Calculated properties

According to HSE06 (relaxed in HSE06), a-In-Zn-O (In:Zn = 1:1) containing an H_i defect (mean of the values at the individual sites) (remark: a learned potential made the glass; not checked against measurements; only 6 of 28 sites gave a value; in r2SCAN it would probably ionise first at some sites; a larger cell would probably lower r2SCAN's barrier at most sites) has a lowest single-hop barrier (charge -1, from H on metal to a hydroxyl) of 0.89 eV.
According to DFT (r2SCAN), one hydrogen atom at an oxygen vacancy site in a-InGaZnO4 (cooling rate of 3 K/ps) (mean of the values at the individual sites) (remark: a learned potential made the glass; not checked against measurements; in r2SCAN it would probably ionise first at some sites) has a lowest single-hop barrier (charge +1, H moves among the metals) of 1.68 eV and a lowest single-hop barrier (charge +1, from H on metal to a hydroxyl) of 1.29 eV.
According to hybrid DFT (HSE06), V_O defect in amorphous In-Ga oxide, In/Ga = 1/2 (average of 5 O sites with 3 nearest-neighbor Ga) (remark: a learned potential made the glass; not checked against measurements) has a lowest single-hop barrier (charge +2, the vacancy moves) of 0.73 eV.
According to hybrid DFT (HSE06), an O vacancy in amorphous In-Ga-Zn oxide (In:Ga:Zn = 3:1:2) (mean over 3 sites with 2 In + 1 Zn around the O site) (remark: a learned potential made the glass; not checked against measurements) has a lowest single-hop barrier (charge +2, the vacancy moves) of 0.69 eV.
At the DD-PBE0 level, two H trapped at one O vacancy in amorphous Ga–Zn–O with an Ga:Zn cation ratio of 1:2 (mean of the values at the individual sites) (remark: a learned potential made the glass; not checked against measurements) shows a lowest single-hop barrier (charge 0, H moves among the metals) of 0.66 eV, a lowest single-hop barrier (charge 0, from two H on metals to one H on metal and a hydroxyl) of 1.60 eV and a lowest single-hop barrier (charge 0, from two H on metals to H2) of 1.64 eV.
According to HSE06 (relaxed in HSE06), an O vacancy in amorphous In-Ga-Zn oxide (In:Ga:Zn = 1:1:4) (mean over sites) (remark: a learned potential made the glass; not checked against measurements) has a lowest single-hop barrier (charge +2, the vacancy moves) of 0.63 eV.
At the HSE06 (relaxed in HSE06) level, amorphous indium gallium zinc oxide (In:Ga:Zn = 1:3:2 in atomic ratio) with interstitial hydrogen (mean of the values at the individual sites) (remark: a learned potential made the glass; not checked against measurements) shows a lowest single-hop barrier (charge +1, the proton moves to another O) of 0.70 eV.
According to DD-PBE0, O vacancy in amorphous In–Ga–Zn–O with a cation ratio In:Ga:Zn of 5:1:6 (mean of the values at the individual sites) (remark: a learned potential made the glass; not checked against measurements) has a lowest single-hop barrier (charge +2, the vacancy moves) of 0.54 eV.